Computed values

Within r²SCAN, the Mössbauer hyperfine parameters of 193Ir in tetragonal LaIrGaN [P4/nmm] is found to have an isomer shift against Ir metal (Ir) of -0.05 mm/s.

monoclinic Li2YAcTe4 [P2/m] was studied in r2SCAN+rVV10, where its hole mass (at 2° from the normal to the bc plane) equals 0.29 m_e, its hole mass (at 2° from c) equals 1.4 m_e and its hole mass (along b) equals 1.7 m_e.